We ran GGA-PBEsol on substitutional Bi on the Ga site (Bi_{Ga}) in MAX-phase GaV₂C (1 in every 8 substituted) and found that its substitution energy is 1.9 eV.

When substitutional P on the Ge site (PGe) (next to 2 Ge and 2 Sn) in SnGe (Cm, No. 8) (1 in every 18 substituted) is calculated with DFT-LDA (remark: doubtful: it includes the strain energy of another functional's geometry), the substitution energy is 0.3 eV.

When substitutional Ge on the P site (GeP) in H₂MnP₂O₇ (C2/c, No. 15) (1 in every 8 substituted) is calculated with r²SCAN+rVV10 (remark: doubtful: it includes the strain energy of another functional's geometry), the substitution energy is 2.6 eV.

When Al substituting for Si in ZrCoSi (P4/nmm) (1 in 8) is calculated with PET-OMat-S (machine-learned potential), the substitution energy is 1.3 eV.